Computed values

Within r²SCAN molecular dynamics, a recoiling C atom in SiC [P63mc] (4H polytype, on one of the polytype's inequivalent sites, bonded to 4 Si, 192-atom cell at 0 K, kicked about 3° off the line of one of its bonds, away from that neighbour, 68° from pointing at a bonded neighbour, 112° from the c axis, on a line that passes 1.6 Å from the Si atom 3.2 Å ahead) is found to have a farthest excursion of the struck atom (after a recoil of 11.9 eV) of 1.63 Å, a farthest excursion of the struck atom (after a recoil of 14.3 eV) of 1.85 Å, a farthest excursion of the struck atom (after a recoil of 17.2 eV) of 3.03 Å, a farthest excursion of the struck atom (after a recoil of 20.6 eV) of 4.27 Å, a farthest excursion of the struck atom (after a recoil of 22.6 eV) of 6.03 Å and a farthest excursion of the struck atom (after a recoil of 24.8 eV) of 5.65 Å.